formula & space group & system & method & remark & result \\
\hline
(11-20)-oriented rhombohedral CsICl6 surface & R-3m & slab thickness = 15.0 Å & r2SCAN meta-GGA & - & IP 7.48 eV \\
Ta2Nb2Ru & I4/mmm & Ti substituting for Ta, 1 in 10 & DFT (PBEsol) & - & DOS within ~0.4 eV of EF 0.660 states/eV per atom \\
rhombohedral ThCdNAs & R-3m & neutral arsenic vacancy defect (Vac_As), 32-atom cell, μi = μi(pure element) & r2SCAN meta-GGA & doubtful & E_form 2.05 eV \\
(311)-oriented cubic NiGe2 surface & Fm-3m & slab thickness = 8.5 Å & r2SCAN meta-GGA & - & vacuum work function 4.82 eV \\